DFT results

isolated system of one neutral scandium atom and one neutral tin atom, lowest state found, E(AB) − E(A) − E(B) by scalar-relativistic ωB97M-V (remark: not checked against measurements) -> V(r = 0.25 Å) 10770.1 eV, V(r = 0.3 Å) 7031.9 eV, V(r = 0.35 Å) 4738.9 eV, V(r = 0.4 Å) 3324.8 eV, V(r = 0.45 Å) 2410.6 eV, V(r = 0.5 Å) 1799.9 eV